Calculated properties

Q: What does rev-vdW-DF2//r2SCAN+rVV10 give for the etch step (*O)2SiF2 + NH3(g) → (*O)SiF2(NH2) + *OH (NH3 breaking the Si-O back bond; once the site has reacted with 1 HF) on a-SiO2 with 4.1 surface OH sites per nm² (reacting Si: initial d(Si-F) = 1.57, 1.58 Å, d(Si-O) = 1.59, 1.61 Å, 1.59 Å bond broken, 1.45 nm² supercell) (remark: not checked against measurements; one patch of a glass that a learned potential made; one site of one small amorphous model; other bonds change too; the surface is metastable, as it has a lower form)?
A: The reaction energy from separated reactants to product is -0.05 eV.

Q: What does HSE06 hybrid DFT give for N on O's site in amorphous In-Zn oxide (In:Zn = 1:5) (at an O site originally bonded to Zn at 1.96 Å, Zn at 1.99 Å, Zn at 2.01 Å, Zn at 2.09 Å) (remark: a learned potential made the glass; not checked against measurements, and a related check on crystals missed; one site in one model)?
A: The energy of reaction of ½N2 with the oxygen vacancy of charge 0 to give a filled site of charge -1 (Fermi level at the bottom of the conduction band, negative if energetically favourable) is 0.51 eV and the energy of reaction of ½N2 with the oxygen vacancy of charge +2 to give a filled site of charge -1 (Fermi level at the bottom of the conduction band, negative if energetically favourable) is 1.11 eV.

Q: What does r2SCAN meta-GGA give for a Ga atom (bonded to 4 O at 1.80 to 1.92 Å) in amorphous In-Ga-Zn-O (In:Ga:Zn = 5:1:6) (quenched structure 4, no defects) (remark: such values missed their lab check; a learned potential made the glass)?
A: The ⁷¹Ga NMR quadrupolar coupling parameter C_Q is 22.2 MHz and the quadrupolar asymmetry is 0.30.

Q: What does harmonic transition-state theory on RPBE//rev-vdW-DF2 give for the AlH(CH3)2 + RhCl3 → AlH(CH3)2Cl + RhCl2 reaction with all species adsorbed on Al/Rh-terminated RhAl(110) (remark: a bond is so stretched that an adsorbate may be little more than its pieces; the saddle is only one stage's, and another may be higher; DFT didn't follow the whole path)?
A: The log10 of the site-normalized forward rate constant in s⁻¹ at unit coverages, 200 °C is 9.6, the log10 of the site-normalized forward rate constant in s⁻¹ at unit coverages, 300 °C is 10.0, the log10 of the site-normalized forward rate constant in s⁻¹ at unit coverages, 400 °C is 10.3 and the 300 °C reverse rate constant per site at unit coverages, log10(k/s⁻¹) is 3.1.

Q: What does PBE0-D3(BJ) give for the gas-phase reaction SiH2Et2 → SiHEt2 + H?
A: The Si-H internuclear distance to the outgoing ligand in the undissociated reactant is 1.492 angstrom, the total bond order to the leaving ligand (Wiberg-Mayer analysis) is 0.94, the relaxed force constant of the bond that breaks is 273 N/m, the atoms-in-molecules (AIM) charge on the leaving ligand in the reactant is -0.69 e and the electronic dissociation energy to unrelaxed fragments is 388 kJ mol⁻¹.

Task: estimate the r2SCAN+rVV10 result for TaCl5 on bare NiSi(010), Miller indices referred to the Pnma cell with b as the short axis (associative (non-dissociative) adsorption at 0.89 nm⁻²) (remark: the thin slab distorts; the surface is metastable, as it has a lower form; at best metastable, as a reacted form is lower in r2SCAN+rVV10).
Answer: shortest bond from adsorbate Ta to surface Si 3.10 angstrom, shortest bond from adsorbate Ta to surface Ni 2.56 angstrom, shortest bond from adsorbate Cl to surface Ni 2.25 angstrom, shortest bond from adsorbate Cl to surface Si 2.18 angstrom and maximum adsorption-induced Ta–Cl bond length change 0.306 angstrom

Task: estimate the PBEsol on r2SCAN geometries result for interstitial H (1.1 Å outside the electrode's outer plane; nearest its centre are H at 0.0 Å, Mo at 1.9 Å and Mo at 2.0 Å) in a stack of amorphous Al2O3 between Mo(110) electrodes with 6.2 more O per nm² (remark: atoms' shifts narrowly missed their lab check; one small model of the interface; the stack has a lower, rebuilt form).
Answer: defect-induced initial-state Mo 3d core-level shift for one atom 1.9 Å from the defect center 0.07 eV, defect-induced initial-state Mo 3d core-level shift for one atom 2.0 Å from the defect center 0.02 eV, defect-induced initial-state Mo 3d core-level shift for one atom 2.1 Å from the defect center 0.06 eV, defect-induced initial-state Al 2p core-level shift for one atom 2.6 Å from the defect center 0.04 eV, mean initial-state O 1s core-level shift (CLS) in binding energy due to the defect for 3 atoms at 2.7 Å from its centre 0.01 eV and defect-induced initial-state O 1s core-level shift for one atom 2.8 Å from the defect center 0.00 eV

Q: What does scalar-relativistic r2SCAN give for a neutral S atom interacting with a neutral Au atom in vacuum (lowest-lying state found, taken as positive with the positive pole at Au)?
A: The dipole moment at a separation of 0.3 Å is 1.01 D, the dipole moment at a separation of 0.35 Å is 2.17 D, the dipole moment at a separation of 0.4 Å is 2.92 D, the dipole moment at a separation of 0.45 Å is 3.37 D, the dipole moment at a separation of 0.5 Å is 3.45 D and the dipole moment at a separation of 0.6 Å is 2.45 D.